compound, symmetry, system, functional, remark, result
ZnBa2Si, R3m, fixed Ba2AuSi cell, PBEsol, doubtful, 300 K lattice-scattering resistivity in the basal plane 95.42 μΩ-cm; 300 K lattice-scattering resistivity along c 127.3 μΩ-cm; λ_e-ph 0.460; mean free path l_e of conduction electrons at 300 K 4.168 nm
CaBr2Cl2, P-1, -, PBEsol, -, ε_s 8.9
CuCd2GaTe4, I-42m, -, r²SCAN, without LO-TO splitting, highest Γ-point phonon frequency 190 cm^-1
Cd5ZnNi4Pd2, I4/mmm, at 3 GPa, PET-OMAD-S (machine-learned potential), -, lowest zone-center optical phonon frequency (negative if imaginary) 78.00 cm^-1